DFT results

r²SCAN+rVV10 run on (101)-oriented alpha-cristobalite SiO₂ with 4.9 Q3 Si-OH surface sites per nm², band of the Si-O stretch of OH bonded to Al and Si (one mode per cell) at the reacting site after the step O-SiMe3* + AlMe3 → O-AlMe2* + SiMe4 (earlier: SiMe3(NMe2) binds at O-H and loses NMe2 as HNMe2), A_cell = 1.6 nm² (remark: not checked against measurements; the product may have lower forms; less sure, as it couples to atoms that were held) finished: IR intensity per cell from the dynamic dipole normal to the surface = 21 km/mol